Calculated properties

| formula | system | functional | CBM depth below vacuum [eV] |
|---|---|---|---|
| antifluorite Li$_{2}$S | (111) surface, 16.5 Å film | revPBE+D3(BJ) | 0.8 |